binary-encounter-Bethe (BEB) theory on G0W0 levels//ωB97X-D3(BJ) run on gaseous ScOBr, name: bromooxoscandium (remark: not checked against measurements) finished: total electron-impact ionization cross section at 100 eV = 9.88 Å², total electron-impact ionization cross section at 200 eV = 7.79 Å², total electron-impact ionization cross section at 500 eV = 4.57 Å², total electron-impact ionization cross section at 1000 eV = 2.77 Å²
binary-encounter-Bethe (BEB) theory on G0W0 levels//ωB97X-D3(BJ) run on gaseous MoFCl5, name: pentachlorofluoromolybdenum (remark: not checked against measurements) finished: total electron-impact ionization cross section at 100 eV = 22.0 Å², total electron-impact ionization cross section at 200 eV = 17.4 Å², total electron-impact ionization cross section at 500 eV = 10.2 Å², total electron-impact ionization cross section at 1000 eV = 6.14 Å²